{"formula": "Pt2Si2S3O3", "sg": "Cm", "xc": "DFT-PBEsol", "hole mass (harmonic mean over directions) [m_e]": 0.986}